Calculated properties

Q: What does LDA give for MgCu₃O₄ (space group P3m1)?
A: The formation energy from the elements is -1.2 eV per atom.

Task: estimate the PET-OMAD-S+D3(BJ) (machine-learned potential) result for Cd₃SeTe₂ (space group P3m1).
Answer: formation energy from the elements -0.3 eV per atom